Simulation summary

formula & space group & theory & remark & logarithmic derivative of the magnetic moment with respect to volume & B [GPa] \\
\hline
Dy2FeGa8 & P4/mmm & r2SCAN & 4f moments left out & 1.65 & 80.5 \\
CoTaTe2 & P2_1/c & r2SCAN+rVV10 & - & 1.42 & 32.8 \\
Ti2VMo2 & R-3m & r2SCAN & - & 12.7 & 171 \\
CeZnIn & P6_3/mmc & r2SCAN & - & -0.11 & 52.9 \\